Calculated properties

r2SCAN+rVV10 run on free-standing ZrO₂ slab (parent phase: polar orthorhombic Pca21, orientation: (001), cation layers: 6), polar axis along c, 1 × (O → 2 F) per face per 27 Å² cell, face polarity as cut (remark: not checked against measurements; the film left that phase as it relaxed, and what it became depends on the search) finished: surface excess stress per side of the slab, parallel to the 5.06 Å cell axis (negative if compressive) = -1.54 N/m, excess stress per surface transverse to the 5.06 Å cell edge (positive values tensile) = 2.12 N/m, magnitude of the excess shear stress per face along the 5.06 Å cell edge = 0.76 N/m